Simulation summary

hexagonal LaFCl2 in P63/mmc was studied in HSE06+D3, where its theoretical E_g^dir equals 6.033 eV.
tetragonal Cu2SrTe2 in I4/mmm (uniaxial strain ε = +1.2% along [100]) was studied in rev-vdW-DF2, where its theoretical E_g^dir equals 0.158 eV.
Within r²SCAN+rVV10, monoclinic TeS2 (tellurium disulfide) in C2 (at 1 GPa) is found to have a theoretical E_g^dir of 1.516 eV.
monoclinic In2Na2TeSe3 in C2 (lattice parameters set to Ag2In2TeSe3 values) was studied in PBEsol+D3(BJ), where its theoretical E_g^dir equals 1.509 eV.